First-principles data

When a-In-Zn-O (In:Zn = 5:1) containing an H_i defect (mean over sites) is calculated with HISS (remark: a learned potential made the glass; not checked against measurements; some of its traps are shallow in r2SCAN, and may ionise in a larger cell), the transition level below conduction band (+1/-1) is -0.86 eV and the transition level below conduction band (+1/-1, after any downhill hop at each charge) is -0.87 eV.
When a +2 charged peroxide defect (self-trapped holes) in amorphous indium gallium zinc oxide (In:Ga:Zn = 2:1:2) (on atoms within a few Å of an O site at the top of the valence band, originally bonded to Zn at 1.97 Å, Zn at 2.01 Å, In at 2.12 Å, In at 2.15 Å) is calculated with HSE (remark: a learned potential made the glass; not checked against measurements, and a related check on crystals missed; one site in one model), the transition level below conduction band (+2/0) is 1.82 eV and the transition level above valence band (+2/0) is 0.49 eV.
We ran r²SCAN on interstitial O in amorphous InGaZnO4 (cooled at 270 K/ps) (at a site where it rests at charge 0 as a peroxide ion, with O bonded to Ga at 1.84 Å, Zn at 2.01 Å, and O bonded to In at 2.13 Å) (remark: a learned potential made the glass; not checked against measurements, and a related check on crystals missed; a single hole may be bound too weakly; one site in one model; a lower form of another sort isn't counted) and found that its transition level below conduction band (0/-1) is 0.63 eV, its transition level below conduction band (-1/-2) is 1.04 eV, its transition level above valence band (0/-1) is 0.61 eV and its transition level above valence band (-1/-2) is 0.20 eV.
When amorphous indium gallium zinc oxide (In:Ga:Zn = 2:3:1 in atomic ratio) with interstitial oxygen (at a site where it rests at charge 0 as a peroxide ion, with O bonded to Ga at 2.06 Å, Ga at 2.24 Å, In at 2.28 Å, and O bonded to In at 2.19 Å, In at 2.45 Å) is calculated with r²SCAN (remark: a learned potential made the glass; not checked against measurements, and a related check on crystals missed; the RPA puts such levels lower in energy; one site in one model), the transition level below conduction band (0/-2) is 0.48 eV.